Calculated properties

At the r2SCAN meta-GGA level, a Zn atom (bonded to 4 O; to 5 O without the defect; 3.66 Å from the defect) at an O vacancy (charge 0; the missing O was bonded to 3 Ga; nearest metals Ga at 1.6 Å, Ga at 1.6 Å, Ga at 2.9 Å, Zn at 3.7 Å and Ga at 3.7 Å) in amorphous oxide of Ga and Zn in the atomic ratio 5:1 (remark: such values missed their lab check; a learned potential made the glass; the sign means little, as η is near 1) shows a ⁶⁷Zn quadrupole coupling C_Q (eQV_zz/h) of -20.6 MHz and an asymmetry parameter η of the electric field gradient tensor of 0.97.
At the LAK on r²SCAN geometries level, a Zn atom (bonded to 5 O; 3.83 Å from the defect) at interstitial H (charge -1; as a hydroxyl; nearest metals Ga at 2.4 Å, Zn at 2.4 Å, In at 2.7 Å, Ga at 3.0 Å and Ga at 3.0 Å) in a-InGaZnO (In:Ga:Zn = 1:3:2) (remark: such values missed their lab check; a learned potential made the glass; metals trap two of the electrons, and in HSE06 such forms are almost never as stable as charge +1) shows a ⁶⁷Zn quadrupole coupling C_Q (eQV_zz/h) of -18.5 MHz.
According to r2SCAN meta-GGA, a Zn atom (bonded to 4 O at 1.92 to 2.03 Å) in amorphous Ga-Zn oxide (Ga:Zn = 1:2) (defect-free, quenched sample 4) (remark: such values missed their lab check; a learned potential made the glass; the sign means little, as η is near 1) has a ⁶⁷Zn quadrupole coupling C_Q (eQV_zz/h) of 16.9 MHz and an asymmetry parameter η of the electric field gradient tensor of 0.94.
According to r2SCAN meta-GGA, a Zn atom (bonded to 4 O; 3.77 Å from the defect) at an O vacancy with two H 4.1 and 4.2 Å away (charge 0; as two H on metals; the missing O was bonded to 4 In; the metals nearest to the vacant site are In at 2.3 Å, In at 2.6 Å, In at 2.6 Å, In at 2.8 Å and Zn at 3.0 Å) in amorphous oxide of In and Zn in the atomic ratio 1:2 (remark: such values missed their lab check; a learned potential made the glass) has a ⁶⁷Zn quadrupole coupling C_Q (eQV_zz/h) of -12.4 MHz and an asymmetry parameter η of the electric field gradient tensor of 0.37.
At the LAK on r²SCAN geometries level, a Zn atom (bonded to 4 O; 3.66 Å from the defect) at an O vacancy holding one H (charge +1; as H on metal; the missing O was bonded to 1 Ga and 3 Zn; nearest metals Ga at 1.9 Å, Zn at 2.1 Å, Zn at 2.7 Å, Ga at 2.8 Å and Zn at 3.1 Å) in amorphous oxide of Ga and Zn in the atomic ratio 1:1 (remark: such values missed their lab check; a learned potential made the glass; the sign means little, as η is near 1) shows a ⁶⁷Zn quadrupole coupling C_Q (eQV_zz/h) of 14.9 MHz.
According to r2SCAN meta-GGA, a Zn atom (with a share of the trapped electrons; neighbours O at 1.94, 2.10 and 2.14 Å; nearest metal Zn at 2.42 Å; 1.59 Å from the defect) at an O vacancy (charge 0; the missing O was bonded to 1 Ga and 2 Zn; nearest metals Zn at 1.6 Å, Zn at 1.6 Å, Ga at 2.4 Å, Zn at 2.7 Å and Zn at 2.8 Å) in amorphous oxide of Ga and Zn in the atomic ratio 1:5 (remark: such values missed their lab check; a learned potential made the glass; the sign means little, as η is near 1) has a ⁶⁷Zn quadrupole coupling C_Q (eQV_zz/h) of 21.8 MHz and an asymmetry parameter η of the electric field gradient tensor of 0.98.
According to r2SCAN meta-GGA, a Zn atom (bonded to 4 O; 2.65 Å from the defect) at interstitial H (charge -1; as a hydroxyl; nearest metals Zn at 2.6 Å, Zn at 2.7 Å, Zn at 2.9 Å, Ga at 3.0 Å and In at 3.2 Å) in a-InGaZnO (In:Ga:Zn = 1:3:6) (remark: such values missed their lab check; a learned potential made the glass; it may ionize in a larger cell; metals trap two of the electrons, and in HSE06 such forms are almost never as stable as charge +1; the sign means little, as η is near 1) has a ⁶⁷Zn quadrupole coupling C_Q (eQV_zz/h) of 10.6 MHz and an asymmetry parameter η of the electric field gradient tensor of 0.95.
According to HSE06 on r²SCAN geometries, a Zn atom (neighbours O at 1.94, 2.01 and 2.03 Å; H at 1.62 Å; nearest metal Ga at 2.92 Å; 1.57 Å from the defect) at an O vacancy holding one H (charge +1; as H on metal; the missing O was bonded to 2 Ga and 1 Zn; nearest metals Zn at 1.6 Å, Ga at 1.7 Å, Ga at 3.1 Å, Ga at 3.1 Å and Ga at 3.3 Å) in a-InGaZnO (In:Ga:Zn = 1:4:1) (remark: such values missed their lab check; a learned potential made the glass) has a ⁶⁷Zn quadrupole coupling C_Q (eQV_zz/h) of 20.3 MHz and an asymmetry parameter η of the electric field gradient tensor of 0.41.
According to LAK on r²SCAN geometries, a Zn atom (bonded to 4 O; 2.29 Å from the defect) at an O vacancy holding one H (charge +1; as H on metal; the missing O was bonded to 2 In and 2 Zn; nearest metals Zn at 1.5 Å, In at 2.2 Å, In at 2.3 Å, Zn at 2.3 Å and Zn at 3.4 Å) in a-InGaZnO (In:Ga:Zn = 3:1:1) (remark: such values missed their lab check; a learned potential made the glass) has a ⁶⁷Zn quadrupole coupling C_Q (eQV_zz/h) of 24.4 MHz.
At the LAK on r²SCAN geometries level, a Zn atom (bonded to 4 O; 3.11 Å from the defect) at an O vacancy (charge 0; the missing O was bonded to 2 In and 2 Zn; nearest metals Zn at 1.8 Å, In at 2.2 Å, In at 2.2 Å, Zn at 2.4 Å and Zn at 3.1 Å) in amorphous oxide of In and Zn in the atomic ratio 1:3 (remark: such values missed their lab check; a learned potential made the glass; it may ionize in a larger cell) shows a ⁶⁷Zn quadrupole coupling C_Q (eQV_zz/h) of -18.0 MHz.
According to r2SCAN meta-GGA, a Zn atom (bonded to 4 O at 1.87 to 2.11 Å) in amorphous In-Zn oxide (In:Zn = 2:1) (defect-free, quenched sample 6) (remark: such values missed their lab check; a learned potential made the glass; the sign means little, as η is near 1) has a ⁶⁷Zn quadrupole coupling C_Q (eQV_zz/h) of -25.7 MHz and an asymmetry parameter η of the electric field gradient tensor of 0.91.
According to HSE06 on r²SCAN geometries, a Zn atom (neighbours O at 1.95, 1.96 and 2.00 Å; H at 1.58 Å; nearest metal Zn at 2.81 Å; 1.58 Å from the defect) at an O vacancy with one H 4.2 Å away (charge -1; as H on metal; the missing O was bonded to 4 Zn; the metals nearest to the vacant site are Zn at 1.5 Å, Zn at 1.7 Å, In at 2.1 Å, Zn at 2.7 Å and Zn at 3.3 Å) in a-InGaZnO (In:Ga:Zn = 1:1:4) (remark: such values missed their lab check; a learned potential made the glass; it may ionize in a larger cell; metals trap two of the electrons, and in HSE06 such forms are almost never as stable as charge +1; the sign means little, as η is near 1) has a ⁶⁷Zn quadrupole coupling C_Q (eQV_zz/h) of -14.9 MHz and an asymmetry parameter η of the electric field gradient tensor of 0.97.
At the HSE06 on r²SCAN geometries level, a Zn atom (bonded to 4 O; 3.93 Å from the defect) at an O vacancy with one H 2.2 Å away (charge -1; as H on metal; the missing O was bonded to 1 In and 3 Zn; the metals nearest to the vacant site are Zn at 1.5 Å, In at 1.9 Å, Zn at 2.4 Å, Zn at 2.5 Å and Zn at 3.7 Å) in a-InGaZnO (In:Ga:Zn = 2:1:2) (remark: such values missed their lab check; a learned potential made the glass; metals trap two of the electrons, and in HSE06 such forms are almost never as stable as charge +1) shows a ⁶⁷Zn quadrupole coupling C_Q (eQV_zz/h) of 14.4 MHz.
According to LAK on r²SCAN geometries, a Zn atom (bonded to 5 O; 3.57 Å from the defect) at an O vacancy holding one H (charge -1; as H on metal; the missing O was bonded to 3 In and 1 Zn; nearest metals In at 2.1 Å, In at 2.1 Å, In at 2.4 Å, Zn at 2.4 Å and Zn at 3.0 Å) in amorphous-phase InGaZnO4 (remark: such values missed their lab check; a learned potential made the glass; it may ionize in a larger cell; metals trap two of the electrons, and in HSE06 such forms are almost never as stable as charge +1) has a ⁶⁷Zn quadrupole coupling C_Q (eQV_zz/h) of 28.5 MHz.
According to HSE06 on r²SCAN geometries, a Zn atom (bonded to 4 O at 1.88 to 2.39 Å) in a-InGaZnO (In:Ga:Zn = 1:1:2) (quenched structure 7, no defects) (remark: such values missed their lab check; a learned potential made the glass) has a ⁶⁷Zn quadrupole coupling C_Q (eQV_zz/h) of 55.3 MHz.
According to HSE06 on r²SCAN geometries, a Zn atom (bonded to 4 O at 1.90 to 1.99 Å) in a-InGaZnO (In:Ga:Zn = 5:1:6) (quenched structure 6, no defects) (remark: such values missed their lab check; a learned potential made the glass) has a ⁶⁷Zn quadrupole coupling C_Q (eQV_zz/h) of 22.5 MHz.
At the HSE06 on r²SCAN geometries level, a Zn atom (with a share of the trapped electrons; neighbours O at 1.97, 1.98 and 2.09 Å; nearest metal Zn at 2.59 Å; 1.48 Å from the defect) at an O vacancy with one H 2.3 Å away (charge -1; as H on metal; the missing O was bonded to 1 In and 4 Zn; the metals nearest to the vacant site are Zn at 1.5 Å, Zn at 1.7 Å, Zn at 2.0 Å, Zn at 2.4 Å and In at 2.4 Å) in amorphous oxide of In and Zn in the atomic ratio 1:5 (remark: such values missed their lab check; a learned potential made the glass; it may ionize in a larger cell; metals trap two of the electrons, and in HSE06 such forms are almost never as stable as charge +1) shows a ⁶⁷Zn quadrupole coupling C_Q (eQV_zz/h) of 15.0 MHz and an asymmetry parameter η of the electric field gradient tensor of 0.23.
At the r2SCAN meta-GGA level, a Zn atom (bonded to 4 O; to 5 O without the defect; 1.88 Å from the defect) at an O vacancy (charge +2; the missing O was bonded to 2 Ga and 1 Zn; nearest metals Ga at 1.8 Å, Zn at 1.9 Å, Ga at 2.7 Å, Ga at 2.7 Å and Ga at 3.4 Å) in a-InGaZnO (In:Ga:Zn = 2:1:1) (remark: such values missed their lab check; a learned potential made the glass; the sign means little, as η is near 1) shows a ⁶⁷Zn quadrupole coupling C_Q (eQV_zz/h) of 42.3 MHz and an asymmetry parameter η of the electric field gradient tensor of 0.92.
At the HSE06 on r²SCAN geometries level, a Zn atom (bonded to 5 O; 2.71 Å from the defect) at interstitial H (charge +1; as a hydroxyl; nearest metals In at 2.5 Å, In at 2.6 Å, Ga at 2.6 Å, Zn at 2.7 Å and In at 2.7 Å) in a-InGaZnO (In:Ga:Zn = 2:1:3) (remark: such values missed their lab check; a learned potential made the glass) shows a ⁶⁷Zn quadrupole coupling C_Q (eQV_zz/h) of -22.6 MHz.
According to HSE06 on r²SCAN geometries, a Zn atom (bonded to 4 O at 1.90 to 2.16 Å) in amorphous Ga-Zn oxide (Ga:Zn = 2:1) (defect-free, quenched sample 7) (remark: such values missed their lab check; a learned potential made the glass) has a ⁶⁷Zn quadrupole coupling C_Q (eQV_zz/h) of 28.7 MHz.